BLYP gives Mg2ZrCu (space group I4/mmm, tetragonal) a density of states within about 0.2 eV of the Fermi energy of 0.533 states/eV per atom.
AM05 predicts that CaLa2Ir (space group R3m, rhombohedral) (at 6 GPa) has a density of states within about 0.2 eV of the Fermi energy of 1.139 states/eV per atom and a mean Fermi velocity ⟨v_F⟩ of 2.598 10⁵ m/s.